Computed values

DFT-PBE run on cubic Ba2ZrTiO6 [Fm-3m] finished: ΔE_f = -3.2 eV/atom